DFT results

According to r2SCAN+U, the calcium lanthanum vanadium oxide CaLaV2O6 [P2_1, #4] has a theoretical bandgap of 0.77 eV.
Experiment gives WSe2 (2H) a band gap of 1.2 eV (indirect, bulk). At the GGA-PBE level, the tungsten selenide WSe2 [C2/m, #12] shows a theoretical bandgap of 0.00 eV.
According to r²SCAN, Cs2TlSrBr5 [Cmc21] has a V/N of 42.1 A^3/atom.
According to r²SCAN, the lithium indium germanide LiInGe [P6_3mc, #186] has a V/N of 20.9 A^3/atom.
When BaBr2 (Pnma) is measured, the formation enthalpy is -180.38 kcal/mol, or -2.6073 eV/atom (298 K). At the r2SCAN+rVV10 level, PbCl2-type BaBr2 shows a ΔEf of -2.56 eV per atom.
At the r2SCAN+rVV10 level, the thallium lutetium gold selenide TlLu2AuSe4 [R-3m, #166] shows a V/N of 25.2 A^3/atom.
Measurements on Si3N4 (P63/m) find a density of 3.2 g/cm³ (β, whisker). According to GGA-PBEsol, β-Si3N4 has a density ρ of 3.18 g/cm3.
At the GGA-PBE level, TaMo2Ge3Si3 [P4/nmm] shows a magnetic moment per atom of 0.00 Bohr magnetons per atom.